Computed values

Compound  Symmetry  Functional  Result
monoclinic Ba4Rh2Ag5  P2/m, #10  r2SCAN  formation enthalpy -0.17 eV atom⁻¹
orthorhombic Cs2MnSiSe4  Fddd, #70  r2SCAN+rVV10  ΔE to next VB (same spin) 0.03 eV